DFT results

formula  space group  system  functional  remark  result
Y2Ni2Ga3  C2/m, monoclinic  -  PET-OMat-S (machine-learned potential)  -  Hill-averaged shear modulus GH 41.40 GPa; VRH Young's modulus 107.6 GPa; νH 0.300; vL (polycrystal) 4.637 km/s; S-wave velocity of the polycrystalline material 2.478 km/s; ΘD (elastic) 315.9 K
C14H8AuP6O2  P-1, triclinic  3 GPa  HSE06+D3(BJ)  -  theoretical energy gap 0.0 eV
ordered AgZnAl0.5Ga0.5Se3  P1, triclinic  -  DFT (PBEsol)  doubtful: the gap is so narrow that the bands may be inverted  hole eff. mass (directional harmonic avg.) 0.820 m_e
C6H8Cl2N2Pt  P2/c, monoclinic  -  rVV10  -  average electron effective mass 1.51 m_e